First-principles data

compound & system & method & remark & Gibbs energy barrier at 25 °C (largest rise from the reactants or any minimum reached first) [kJ/mol] & log10 of the Eyring rate per bond in s⁻¹ (25 °C, 1 mol/L of etchant) \\
\hline
aqueous cleavage of the Si-O bond of Si(OH)3-OB(OH)3⁻ (a cluster model of borosilicate glass) by water (helped by H3PO4) & 3 extra explicit H2O, [etchant] = 1 M, associative pathway & LC-ωPBE-D3(BJ)/SMD//B3LYP-D4 & this method missed its lab check & 72.1 & 0.2 \\